PBEsol run on Zr4NbZn5 in P4/mmm finished: ΔEf = -0.2 eV atom⁻¹